CaBiO2I(100) surface (space group I4mm), film thickness 8.0 Å / HISS+SOC / conduction band minimum below the vacuum level: 3.2 eV
CsNaHgF6(11-20) surface (space group P312), film thickness 8.9 Å / r2SCAN / conduction band minimum below the vacuum level: 7.7 eV